| Crystal | Space group | System | observed | Method | Result |
|---|---|---|---|---|---|
| ordered In0.75Al0.25N | Pm | +1.5% biaxial strain in the (001) plane | - | r²SCAN | computed smallest direct gap 0.701 eV |
| wurtzite copper(I) chloride | - | - | CuCl (nantokite, F-43m): formation enthalpy = -137.2 kJ/mol, or -0.711 eV/atom (298 K) | optB88-vdW | energy of formation -0.6 eV per atom |
| bismuth ferrite | R3c | no spin | - | PBEsol | density of states within about 0.2 eV of the Fermi level 1.029 states/eV per atom; energy relative to the ferromagnetic start 299.5 meV per Fe atom |
| NaSn2 | Fmmm | - | NaSn2 (phase not stated): formation enthalpy = -20 kcal/mol (298 K) | PBE | energy of formation -0.1 eV per atom |